Computed values

DFT-HSE06 predicts that a (100)-oriented Pb4SnSe5 surface (space group C2/m) (18.6 Å thick film) has a theoretical E_g (direct) of 0.748 eV.
DFT-HSE06 gives Rh4BiP3S4 (space group R3) a formation energy of -0.77 eV atom⁻¹.
DFT-PBEsol predicts that a (010)-oriented cerium diphosphide surface (space group P2_1/c) (6.2 Å thick film) has an avg. NN distance r_NN of 2.378 Å, a distance between the top and bottom atomic planes of the slab of 4.465 Å and a shortest interatomic distance d_min of 2.175 Å.
DFT-HSE06 predicts that SrTeF6 (space group C2/m) has a mean atomic volume of 22.7 Å3/atom.